Computed values

According to PBEsol, triclinic In3La3S4Se2 (space group P1) has an electron band mass of 0.99 m_e. According to r2SCAN, orthorhombic Ba2CaOP2Sr (space group Cmcm) has a mh* (harmonic average over directions) of 0.348 m_e and an E − E(Immm ordering) of -8.347 meV atom⁻¹. At the PBEsol level, rhombohedral BeCl6GeKNa (space group R3) (+1% biaxial strain parallel to (0001)) shows a volume of 27.3 Å^3/atom. At the GW (G0W0@r²SCAN) level, rhombohedral Hg3MgS4 (space group R3m) shows a computed band gap Eg of 0.77 eV. At the PBEsol level, monoclinic Ge2Ni (space group C2/m) (uniaxially strained by +1.5% along [100]) shows a volume of 14.9 Å^3/atom. At the PBEsol level, rhombohedral CdHgSTe (space group R3m) shows a C44 of 11.93 GPa, a Poisson's ratio (Hill) of 0.367, a speed of sound (longitudinal, polycrystalline) of 3.182 km s⁻¹, a transverse wave speed cT in a polycrystalline solid of 1.460 km s⁻¹ and an elastic-constant Debye temperature TD of 158.3 K. According to r2SCAN, Sr2ZnO3 (space group P-3m1) has a volume of 14.4 Å^3/atom. According to r2SCAN, monoclinic Co2Sc3Zr2 (space group C2/m) (at 8 GPa) has a volume of 18.0 Å^3/atom. At the r²SCAN+SOC level, tetragonal O6Pb2RuTa (space group P4/mmm) (+2% biaxial strain parallel to (110)) shows a magnetic moment of 0.10 μ_B/atom. At the PBEsol+DMFT level, orthorhombic AgCoCu4Sn2 (space group Pmm2) (-2% biaxial strain parallel to (010)) shows a largest persistent d-electron local moment in the paramagnet of 0.923 Bohr magnetons, a max. d-shell μ_inst of 1.553 Bohr magnetons and a quasiparticle mass renormalization of 2.096. According to TASK, orthorhombic Al2Ga3InN6 (space group C222) has an electron band mass of 0.23 m_e. According to GFN1-xTB (tight binding), Ge3C2 (space group I-4m2) (at 4 GPa) has a volume of 14.5 Å^3/atom. At the SOGGA11 level, rhombohedral NiPdPt2Sc4 (space group R-3m) (at 8 GPa) shows a computed band gap Eg of 0.00 eV. At the PET-MAD-S 1.6 (machine-learned potential) level, tetragonal BaS5Sr4 (space group I4/m) shows a C44 of 26.09 GPa, a Poisson's ratio (Hill) of 0.234, a speed of sound (longitudinal, polycrystalline) of 5.049 km s⁻¹, a transverse wave speed cT in a polycrystalline solid of 2.975 km s⁻¹ and an elastic-constant Debye temperature TD of 320.3 K. According to r2SCAN, CuIrNi2Al4 (space group Pmm2) has a mean density of states in a window of roughly ±0.2 eV centred on EF of 0.270 states/eV per atom. According to PET-OMAD-S (machine-learned potential), rhombohedral CdMgPt3Si (space group R3m) has a bulk modulus K of 165 GPa.